Q: What does PET-OMat-S (machine-learned potential) give for Mn4SiGe3 (R3)?
A: The formation energy referenced to the P213 phases of MnSi and MnGe is 29.12 meV atom⁻¹.